Computed values

We ran DFT-PBEsol on CuPt4 (I4/m) and found that its c33 is 319.8 GPa, its c44 is 97.75 GPa, its ν (Hill average) is 0.376, its longitudinal sound speed in the polycrystalline material is 4.295 km/s, its S-wave velocity of the polycrystalline material is 1.915 km/s and its θ_D from elastic constants is 264.4 K.

We ran hybrid DFT (HSE06) on ScNi2P2 (I4/mmm) and found that its near-Fermi-level density of states (DOS, window half-width ≈ 0.4 eV) is 0.228 states/eV per atom.

When neutral yttrium on the indium site (Y_In) in InYGeS4 (P2_1) (28-atom supercell) is calculated with hybrid DFT (HSE06), the computed widest DOS gap near the Fermi level E_F is 1.790 eV and the computed ε(lowest unoccupied) − ε(highest occupied) is 1.790 eV.

We ran r2SCAN+D3(BJ) on the (11-20) surface plane of GaV4GeC2 (P-6m2) (slab thickness = 5.9 Å) and found that its surface energy γ is 3.08 J/m².

When indium replacing germanium (In_Ge) (site 1 of 3) in RhGe4 (P3_121) (1 in every 24 substituted) is calculated with MACE-MPA-0 (machine-learned potential), the substitution energy E_sub is 0.11 eV.

We ran DFT-PBEsol on neutral nickel on the germanium site (Ni_Ge) (site 1 of 3) in Ni12Pd2Ge7 (P-6) (42-atom host supercell, chemical potentials taken from the elemental phases) and found that its defect formation enthalpy ΔH_f is 2.15 eV.

We ran DFT (r2SCAN) on calcium replacing scandium (Ca_Sc) (next to 6 Cl) in NiSc7Cl12 (R-3) (1 in every 14 substituted) and found that its total spin moment per cell is 1 Bohr magnetons and its largest atomic spin magnetic moment is 0.550 Bohr magnetons.

When a neutral Al vacancy in Nb8Al (Fmmm) (36-atom cell) is calculated with r2SCAN+SOC, the near-Fermi-level density of states (DOS, window half-width ≈ 0.4 eV) is 1.073 states/eV per atom.

We ran hybrid DFT (HSE06) on a neutral selenium vacancy (V_Se) (site 2 of 3) in Ga2ZnSSe3 (P1) (35-atom host supercell, chemical potentials taken from the elemental phases) (remark: doubtful: it includes the strain energy of another functional's geometry) and found that its defect formation enthalpy ΔH_f is 2.71 eV.

When gallium replacing iron (Ga_Fe) in cubic perovskite FeBaO3 (1 in every 7 substituted) is calculated with hybrid DFT (HSE06), the near-Fermi-level density of states (DOS, window half-width ≈ 0.4 eV) is 0.124 states/eV per atom, the near-E_F spin polarization is 28.88 %, the total spin moment per cell is 23 Bohr magnetons and the largest atomic spin magnetic moment is 3.453 Bohr magnetons.

We ran HSE12+SOC on a 2D form of MoWSSe3 (Pmc2_1) (1 layer thick) (remark: doubtful) and found that its valence band maximum below the vacuum level is 5.80 eV.

When NbTlOF4 (C2) is calculated with DFT-PBEsol (remark: doubtful), the electron band mass is 1.89 mₑ.

When La3Pd2Pt2Ga4 (Immm) is calculated with hybrid DFT (HSE06), the ΔH_f is -1.05 eV/atom.

We ran DFT (r2SCAN) on mercury replacing aluminum (Hg_Al) in AlGaPAs (Pmm2) (1 in every 8 substituted) (remark: doubtful) and found that its substitution energy E_sub is 2.46 eV.

We ran HSE12 on the (100) surface plane of TiZrO4 (P-42_1m) (slab thickness = 4.7 Å) and found that its valence band maximum below the vacuum level is 9.17 eV.

When a neutral Mn-on-Co antisite in MnFeCoNi (I-4m2) (32-atom cell) is calculated with DFT-PBEsol (remark: doubtful), the mean outward displacement of first-shell atoms from the defect site is 0.003 Å and the maximum displacement of a host atom from its unrelaxed position is 0.013 Å.